Computed values

[ωB97M-V//ωB97X-D3(BJ)] gas-phase protolysis WOCl4 + (CH3)3CNH2 → WO((CH3)3CNH)Cl3 + HCl: Eckart tunneling factor at the highest transition state (100 °C) = 1.1, Eckart tunneling factor at the highest transition state (200 °C) = 1.1, Eckart tunneling factor at the highest transition state (300 °C) = 1.1, Eckart tunneling factor at the highest transition state (400 °C) = 1
[ωB97M-V//ωB97X-D3(BJ)] gas-phase reaction Al(CH3CH(CH3)O)(CH3)2 + SiH(NH2)3 → AlH(CH3)2 + Si(NH2)3(OCH(CH3)2), second reactant: a molecular model of a hydride on nitride; surface modeled: silicon nitride: Eckart tunneling factor at the highest transition state (100 °C) = 1, Eckart tunneling factor at the highest transition state (200 °C) = 1, Eckart tunneling factor at the highest transition state (300 °C) = 1, Eckart tunneling factor at the highest transition state (400 °C) = 1
[ωB97M-V//ωB97X-D3(BJ)] the gas-phase reaction Ru(C2H5)Cp(CO) + Si(OH)(OSiH3)3 → RuH(OSi(OSiH3)3)(C2H5)Cp(CO), second reactant: a molecular model of a lone silanol; surface modeled: silica: Eckart tunneling factor at the highest transition state (100 °C) = 2.5, Eckart tunneling factor at the highest transition state (200 °C) = 1.8, Eckart tunneling factor at the highest transition state (300 °C) = 1.5, Eckart tunneling factor at the highest transition state (400 °C) = 1.3
[ωB97M-V//ωB97X-D3(BJ)] SiH(CH₃)₃ + SiH₄ → CH₃SiH(CH₃)SiH₃ + CH₄ (silylation, gas phase): Eckart tunneling factor at the highest transition state (100 °C) = 3.3, Eckart tunneling factor at the highest transition state (200 °C) = 1.9, Eckart tunneling factor at the highest transition state (300 °C) = 1.5, Eckart tunneling factor at the highest transition state (400 °C) = 1.4
[ωB97M-V//ωB97X-D3(BJ)] gas-phase formation of Mo(NH₂NH)Cl₃ and HCl from MoCl₄ and N₂H₄ by protonolysis: Eckart tunneling factor at the highest transition state (100 °C) = 1, Eckart tunneling factor at the highest transition state (200 °C) = 1, Eckart tunneling factor at the highest transition state (300 °C) = 1, Eckart tunneling factor at the highest transition state (400 °C) = 1
[ωB97M-V//ωB97X-D3(BJ)] gas-phase ligand-exchange reaction Rh(CH₂CHCH₂)₃ + AlCl₃ → Rh(CH₂CHCH₂)₂Cl + Al(CH₂CHCH₂)Cl₂: Eckart tunneling factor at the highest transition state (100 °C) = 1, Eckart tunneling factor at the highest transition state (200 °C) = 1, Eckart tunneling factor at the highest transition state (300 °C) = 1, Eckart tunneling factor at the highest transition state (400 °C) = 1
[ωB97M-V//ωB97X-D3(BJ)] the gas-phase ligand exchange RhCl(CO)2 + AlH3 → RhH(CO)2 + AlH2Cl: Eckart tunneling factor at the highest transition state (100 °C) = 1, Eckart tunneling factor at the highest transition state (200 °C) = 1, Eckart tunneling factor at the highest transition state (300 °C) = 1, Eckart tunneling factor at the highest transition state (400 °C) = 1
[ωB97M-V//ωB97X-D3(BJ)] gas-phase reaction CH3CH2SH + cyclo[OSiH2OSiH2] → CH3CH2SSiH2OSiH2OH, second reactant: a molecular model of a siloxane ring of two Si; surface modeled: silica: Eckart tunneling factor at the highest transition state (100 °C) = 1.8, Eckart tunneling factor at the highest transition state (200 °C) = 1.4, Eckart tunneling factor at the highest transition state (300 °C) = 1.3, Eckart tunneling factor at the highest transition state (400 °C) = 1.2